Calculated properties

C6H6/Mo(111), A = 1.2 nm² by rev-vdW-DF2 -> work function Φ at 3.3 nm⁻² 3.56 eV, q_Bader per adsorbate (average, 3.3 nm⁻²) -1.07 e